DFT results

- MgZnO2 (space group R-3m), under uniaxial strain of -0.75% in the [0001] direction: PBE+U+D3(BJ)-ATM strain energy per atom 0.495 meV/atom, applied uniaxial stress (σ > 0 for tension) -2.079 GPa
- Ni4Al2BiSb (space group Pm), +0.5% uniaxial strain along [001]: PET-OMat-S (machine-learned potential) strain energy per atom 0.103 meV/atom, applied uniaxial stress (σ > 0 for tension) 0.433 GPa
- Ge3Sn (space group P-4m2), -1% biaxial strain in the (100) plane: GFN1-xTB (tight binding) strain energy per atom 1.740 meV/atom, mean biaxial stress (tension positive) -0.982 GPa
- Fe4Co (space group Fmmm), biaxial ε∥ = +1%, (001) plane: SevenNet-0 (machine-learned potential) (remark: doubtful: it relaxed to a cell whose proportions differ from the given one's by over 8%) strain energy per atom 1.787 meV/atom, mean biaxial stress (tension positive) 2.334 GPa